DFT results

Al3InZnMgO8 [Cm] by r²SCAN (remark: doubtful: it includes the strain energy of another functional's geometry) => energy relative to the composition-weighted average of Mg2InAl3O8 and Zn2InAl3O8 in their Cm forms -0.043 meV/atom